Calculated properties

With DFT-PBEsol, we obtain for a Ni-for-Al substitution (Ni_Al) in rhombohedral LAO (25% Ni doping) a total spin moment per cell of 1 μB and a max. atomic spin moment ms of 0.767 μB. Calculations on a Sb-for-Ca substitution (Sb_Ca) in LiCa4B3N6 [Im-3m] (12.5% Sb doping) with DFT-r2SCAN (remark: doubtful) yield a total spin moment per cell of 0.999 μB and a max. atomic spin moment ms of 0.205 μB.